Simulation summary

CaBi (space group P6_3/mmc), +1.6% biaxial strain in the (0001) plane, other dimensions held by PBEsol (remark: doubtful) → strain energy per atom 4.517 meV atom⁻¹